Calculated properties

scalar-relativistic CCSD(T) gives an isolated As⁰–Tl⁰ atom pair (lowest electronic state found, head-on collision, vs. center-of-mass energy) (remark: not checked against measurements; lacks spin-orbit coupling, which matters here) a turning-point distance for a collision energy of 1 eV of 2.029 angstrom, a turning-point distance for a collision energy of 3 eV of 1.891 angstrom, a turning-point distance for a collision energy of 10 eV of 1.673 angstrom, a turning-point distance for a collision energy of 30 eV of 1.440 angstrom and a turning-point distance for a collision energy of 100 eV of 1.172 angstrom.
r²SCAN+rVV10 gives a C atom (in C5H2F5O2; bonded to 3 F and C) of reacted hexafluoroacetylacetone (enol) (split into C5H2F5O2 (on Ti) and F (on Ti)) on pristine TiN(100) (coverage 0.86 × 10¹⁴ cm⁻²) (remark: other products may be lower) a shortest C–F bond of 1.33 angstrom, a maximum C–F bond length of 1.41 angstrom, a C-C bond distance of 1.50 angstrom and a height relative to the topmost heavy atom of the surface before adsorption of 3.2 angstrom.
HSE06-D3(BJ)//r²SCAN+rVV10 gives the reaction C2H5* → H* + C2H4(g) (β-hydride elimination; the group's β H atom goes to a surface As atom that is bonded to its site) at the two atoms of one dimer (As-C2H5 and bare As) on otherwise clean GaAs(001)-c(4×4)β (dimer at the centre of its block, simulation cell of 1.28 nm²) (remark: not checked against measurements; a higher saddle may lie on the way; a lower path may exist; other bonds change too; the saddle covers only part of the step) a reverse barrier from the adsorbed products of 0.42 eV.
GGA-PBEsol gives La-doped anatase TiO2 with 2 La substituting for Ti and 1 oxygen vacancy per 12 formula units (space group P1, lowest-energy configuration sampled, fully relaxed at zero pressure, a ≤ b in the parent anatase frame, single domain, strain held fixed, 0 K) (remark: the same calculation in r2SCAN+rVV10 missed its lab check; the anatase cell is partly reconstructed) an a-axis large-signal dielectric constant κ for a ±1 MV/cm field swing of 35.1, a P(1 MV/cm) − P(0) along a in the stiffer sense of 3.01 μC/cm², an ESD at 1 MV/cm along a (stiffer bias polarity) of 1.50 J/cm³, an induced polarization along the a axis at 1 MV/cm for the softer field polarity of 3.03 μC/cm² and an ESD at 1 MV/cm along a (softer bias polarity) of 1.52 J/cm³.
ωB97M-V/C-PCM//B3LYP-D4 gives the aqueous cleavage of the Si-Si bond of SiH2-SiH2 in the ring SiH2(SiH2)4 (a cluster model of amorphous silicon) by F⁻ (3 further explicit waters, etchant at 1 mol/L, an alternative to the lowest path found, associative path) (remark: this method missed its lab check; rough, as a constrained structure stands in for a saddle) a Gibbs energy of activation at 25 °C taken as the largest increase from the reactants or any preceding minimum of 73.7 kJ mol⁻¹.
GGA-PBEsol gives B on an interstitial site at the (211) twin boundary in C11b-structured MoSi2 (A = 0.85 nm² per solute) (remark: not checked against measurements) a free-surface minus interface segregation energy per solute atom (Rice-Wang, negative = embrittling), with the most stable site on either fracture surface of -0.95 eV.
DD-RSH-CAM gives a hydrogen interstitial in wurtzite aluminium nitride [P6_3mc, No. 186] a nearest-neighbor H-N distance (charge state +1) of 1.01 angstrom and a nearest-neighbor H-Al distance (charge state -1) of 1.75 angstrom.
r²SCAN-D4//PBE0-D3(BJ) gives the gas-phase reaction SiCl3(iPr-amd) → SiCl3 + iPr-amd (iPr-amd: N,N'-diisopropylacetamidinato) (remark: not checked against measurements) a bond dissociation enthalpy, ΔH_298 of 378.0 kJ mol⁻¹.
r²SCAN+rVV10//rev-vdW-DF2 predicts that Mo(CO)(NO)* dissociation into Mo(NO)* and CO* on Mo(111) (remark: this method puts whole depositions too far uphill) has a ΔE_rxn (species adsorbed separately) of 0.27 eV.
HSE06 predicts that the nitrogen-zinc pair (N_O–Zn_Ga) in indium gallium zinc oxide [P2/m, No. 10] (Ga and Zn ordered in rows, charge +1, spin 1/2, on the O site with 2 Ga and 2 Zn at a mean 1.99 Å, about Cs symmetry, nucleus: In with 5 O at 2.10 to 2.17 Å, 4.1 Å from the atom with the most spin, mean of 2 alike) (remark: this charge is never the stable one; the isotropic part lacks core polarization) has an indium-115 isotropic HFC constant of -6.62 MHz and a ¹¹⁵In dipolar hyperfine coupling T (A∥ = A_iso + 2T) of 0.65 MHz.
ωB97M-V//r²SCAN+rVV10 gives MoO2Cl2 adsorbed on a full inhibitor layer of methanesulfonic acid (bound by MeSO3H + OH* → CH3SO3* + H2O; 3.4 per nm²) on OH-terminated amorphous SiO2 (4.1 OH nm⁻²) (1.45 nm² of surface per supercell) (remark: not checked against measurements; one patch of a glass that a learned potential made; the slab has a lower form) a ΔE_ads for the molecularly adsorbed state (negative = stable) of -0.68 eV.
harmonic transition-state theory on RPBE//rev-vdW-DF2 predicts that the reaction RuO(OH)* → RuO2* + H* on Al-terminated RuAl(100) has a log10 k_f(200 °C) in s⁻¹ of 2.5, a log10 k_f(300 °C) in s⁻¹ of 4.3, a log10 k_f(400 °C) in s⁻¹ of 5.6 and a base-10 logarithm of the per-site reverse rate constant in s⁻¹ at 300 °C and unit coverages of 3.6.
r²SCAN predicts that Ta on Al's site at the antiphase boundary on (112) in NiAl [Pm-3m] (with a shift of 1/2[11-1]) has a net atomic charge of Ta from Bader analysis, site nearest the fault plane of 0.76 e, a nearest-neighbor distance of Ta on the site nearest the fault plane of 2.476 angstrom, a tantalum Bader net charge away from the fault (bulk-like site) of 1.14 e, a Ta nearest-neighbour distance far from the fault plane of 2.498 angstrom and a ΔV_rel at a site remote from the fault plane of 6.8 Å^3.
r²SCAN gives the Cl_O substitution in the Mo(110)/amorphous Al2O3/Mo(110) sandwich containing 6.2 extra O per nm² (mixed Al/Mo site (1 Al, 3 Mo), 1.5 Å from the electrode's outermost plane at interface 1, 8.9×10¹³ cm⁻²) (remark: one site in one model) a defect-to-electrode electron transfer (Bader charge analysis) of 0.46, a d(Cl–Mo), shortest bond of the Cl atom of 2.38 angstrom and a QTAIM atomic charge of Cl of -0.72 e.
r²SCAN+rVV10 gives N2H4 adsorbed on Si0.5Ge0.5(100)-(2×1), with one Cl on each dimer atom (coverage 0.82 per nm², intact) (remark: not checked against measurements; one random arrangement of the alloy) an energy of adsorption, negative when adsorption is favorable of -0.73 eV.
ωB97M-V//ωB97X-D3(BJ) gives gaseous Co(MeCp)2 (name: bis(methylcyclopentadienyl)cobalt) a change in cation energy upon geometry optimization from the neutral structure of -0.31 eV and a negative-ion energy change on relaxing from the neutral's geometry of -0.42 eV.